Calculated properties

When Bi2WO6 (bismuth tungsten oxide) (space group C2/m) is calculated with r2SCAN, the mean electron effective mass is 2.68 m_e. We ran OFR2 on a neutral Ca-on-Zn antisite defect (CaZn) in ordered Sr0.5Ca0.5ZnSi (space group P-3m1) (24-atom cell) and found that its density of states within about 0.4 eV of the Fermi level is 0.307 states/eV per atom. When the (11-20) surface of NaAcPo2 (space group R-3m) (9.6 Å film) is calculated with PBEsol, the ionization energy is 4.37 eV. We ran r2SCAN on Zr-site Hf (HfZr) in intermetallic ZrMn4In (space group F-43m) (1 in 4) and found that its lattice constant a is 7.458 Å, its mean distance from the doped site to its 16 nearest neighbours is 3.113 Å and its change in volume per atom is -0.519 %. When BaPbI (barium lead iodide) (space group R-3m) is calculated with SevenNet-l3i5+D3(BJ) (machine-learned potential) (remark: without LO-TO splitting), the highest zone-center phonon frequency is 102 cm-1. When a (0001)-oriented intermetallic CrRh3 surface (space group P63/mmc) (6.3 Å film) is calculated with mBEEF (remark: doubtful), the work function is 4.97 eV. When MgMn5Se6 (magnesium manganese selenide) (space group P-62m) is calculated with LDA, the net magnetic moment is 2.01 μB/atom. When Cu-site Ag (AgCu) in NpCu2Ge2 (neptunium copper germanide) (space group I4/mmm) (1 in 10) is calculated with LDA, the density of states within about 0.4 eV of the Fermi level is 1.571 states/eV per atom, the spin polarisation near the Fermi level is 83.12 %, the net spin moment of the cell is 19.35 μB and the largest spin moment on one atom is 3.528 μB. We ran HSE06 on Si substituting for Al (site 6 of 6) in Al8As7Sb (space group Pmm2) (1 in 16) (remark: doubtful: it includes the strain energy of another functional's geometry) and found that its substitution energy is 2.16 eV. We ran OFR2 on Hf substituting for Zr in 1T-ZrTe2 (space group P-3m1) (1 in 9) and found that its density of states within about 0.4 eV of the Fermi level is 0.282 states/eV per atom. We ran r2SCAN on Sn substituting for Ti (site 2 of 3) in SrPb2Ti3O9 (space group Pm) (1 in 6) and found that its lattice constant a is 5.674 Å, its lattice constant b is 3.929 Å, its lattice constant c is 8.866 Å, its mean distance from the doped site to its 5 nearest neighbours is 2.030 Å and its change in volume per atom is 0.598 %. When a nanosheet of Bi2Te3 (dibismuth tritelluride) (space group R3m) (1 layer) is calculated with LDA, the cleavage energy is 0.28 J/m2. When Co substituting for Ru in NbRu2Al (space group Fm-3m) (1 in 16) is calculated with N12, the substitution energy is 0.69 eV. We ran r2SCAN+D4 on Al substituting for Si (site 2 of 3) in SiO2 (space group C2/m) (1 in 12) and found that its net spin moment of the cell is 1 μB and its largest spin moment on one atom is 0.182 μB. We ran HSEsol on the (11-20) surface plane of RuCoPbO6 (ruthenium cobalt lead oxide) (space group P312) (5.0 Å film) and found that its largest spin moment on one atom is 2.046 μB. We ran PBEsol on a slab cut parallel to the (11-20) plane of intermetallic Fe6Co (about 10 Å thick ({321} on the underlying cubic axes), with Mn for the outermost Fe) and found that its net magnetic moment is 2.39 μB/atom. When Al-site Ga (GaAl) in Na3AlF6 (sodium aluminum hexafluoride) (space group P21/c) (1 in 4) is calculated with HSE06, the computed widest gap near the Fermi level is 8.883 eV and the computed gap between filled and empty levels is 8.883 eV. When a (101)-oriented intermetallic Hf5Fe4Al surface (space group P4/mmm) (12.2 Å film) is calculated with HSE06, the net magnetic moment is 0.42 μB/atom. When the (010) surface plane of Mn3ReO6 (manganese rhenium oxide) (space group P21/c) (5.2 Å film) is calculated with HSEsol (remark: not the ground state; doubtful: the result may have an error that comes from the set-up or the analysis), the largest spin moment on one atom is 4.169 μB. When a neutral Pt-site vacancy (VPt) in intermetallic ScRhPtZn (space group F-43m) (32-atom cell) is calculated with PBEsol+DMFT, the largest lasting moment of a d shell in the paramagnet is 0.065 μB and the largest instantaneous moment of a d shell is 1.125 μB. We ran HSE12s on a (010)-oriented intermetallic TaNb2Mo3 surface (space group Amm2) (9.6 Å film) (remark: doubtful: it includes the strain energy of another functional's geometry) and found that its surface energy is 3.35 J/m2. When AlGa2B2As5 (space group R3m) is calculated with GAM, the computed band gap is 0.31 eV. We ran r2SCAN+D3(BJ)-ATM on a neutral Cu-site vacancy (VCu) in intermetallic Pd6AuCu2Sn3 (space group Pmmm) (24-atom cell, from the pure elements) and found that its formation energy is 0.41 eV. When a nanosheet of RhAlCl6 (rhodium aluminum chloride) is calculated with r2SCAN, the electron affinity is 4.88 eV. We ran r2SCAN+rVV10 on the (10-10) surface of Pb2Sn4S3Se3 (space group P-3m1) (3.6 Å film) and found that its surface energy is 0.48 J/m2. We ran LDA on a (101)-oriented intermetallic La4YGa5 surface (space group P4/mmm) (14.4 Å film) (remark: doubtful: it includes the strain energy of another functional's geometry) and found that its surface energy is 1.30 J/m2. We ran mBEEF on the (110) surface plane of Ni4Si (nickel silicide) (space group I4/m) (15.3 Å film) and found that its density of states within about 0.2 eV of the Fermi level is 1.196 states/eV per atom. We ran r2SCAN+D3(BJ)-ATM on Zr2N (zirconium nitride) (space group I41/amd) and found that its density of states within about 0.4 eV of the Fermi level is 0.412 states/eV per atom. We ran HSE06 on Br-site Cl (ClBr) (next to 5 Cs and 1 Rb) in ordered Cs0.75Rb0.25Br (space group Cmmm) (1 in 16) and found that its lattice constant a is 10.24 Å, its lattice constant b is 14.50 Å, its lattice constant c is 5.117 Å, its mean distance from the doped site to its 6 nearest neighbours is 3.547 Å and its change in volume per atom is -0.805 %. We ran r2SCAN on intermetallic V5Pd7 (space group C2/m) and found that its density of states within about 0.4 eV of the Fermi level is 0.946 states/eV per atom. When Ni4PdIrGe4Si2 (space group I4mm) is calculated with r2SCAN, the density of states within about 0.4 eV of the Fermi level is 0.452 states/eV per atom, the shear modulus (Hill average) is 53.56 GPa, the Young's modulus (Hill average) is 144.3 GPa, the energy of mixing from PdNi2Ge2Si and IrNi2Ge2Si in the P4mm structure is -3.893 meV/atom, the Poisson's ratio (Hill average) is 0.347 and the longitudinal speed of sound in a polycrystal is 5.088 km/s. When a neutral Te-site vacancy (VTe) (next to 3 Mg and 1 Zn) in MgBeZn2Te4 (magnesium beryllium zinc telluride) (space group P3m1) (32-atom cell, from the pure elements) is calculated with r2SCAN-L (remark: doubtful: it includes the strain energy of another functional's geometry), the formation energy is 3.24 eV.